Computed values

One He atom in amorphous InGaZnO4 (at one cell's bottleneck, in a ring of 3 Ga, 1 Zn and 4 O atoms, centred 1.67 Å from the nearest atom of the undisturbed glass, closest contact He to O 2.05 Å) was studied in rev-vdW-DF2 on r²SCAN+rVV10 geometries (remark: not checked against measurements; a learned potential made the glass), where its permeation energy barrier ΔE_perm (top of the easiest pathway through the glass, with the free gas as zero) equals 1.47 eV and its diffusion barrier (highest point on the lowest-barrier path through the glass, relative to the lowest-energy site) equals 0.96 eV.
Within r²SCAN+rVV10, the reaction O-H* + (O)2InMe* → (O)3In* + CH4 (later ligand exchange; following O-H* + InMe3 → O-InMe2* + CH4 and then O-H* + O-InMe2* → (O)2InMe* + CH4; the grafted In is bonded to two O of the surface) on OH-covered a-SiO2 with 4.1 OH nm⁻² (cell cross-section 1.45 nm² parallel to the surface) (remark: one patch of a glass that a learned potential made) is found to have a Bader charge of the reacting O atom at the transition state of -1.45 e, a Bader charge of the reacting H atom at the transition state of 0.45 e, a Bader charge of the reacting In atom at the transition state of 1.88 e and a Bader charge of the reacting C atom at the transition state of -0.50 e.